DFT results

compound	symmetry	system	functional	result
Zn2NiBa	Cmcm	-	r²SCAN	density 6.30 g/cm³; energy above competing phases 9 meV/atom; cohesive energy 2.62 eV/atom; states at Fermi level 0.53 per eV per atom
In(IO3)2(OH)·H2O	P-1	-	r²SCAN	electronic permittivity by r2SCAN 3.54
Bi2InNa3	P21/c	(20-1)-oriented surface	r²SCAN+rVV10	work function 3.01 eV
RbCuO	I4/mmm	-	r²SCAN	bulk modulus 31 GPa